Simulation summary

RPBE run on Mn at the Σ11 (113)[1-10] symmetric tilt grain boundary of fcc Cu, one impurity atom per 0.85 nm² (remark: the same calculation in r2SCAN missed its lab check) finished: E_seg at the most favorable segregation site, relative to a substitutional site in bulk Cu (negative if bound) = -0.07 eV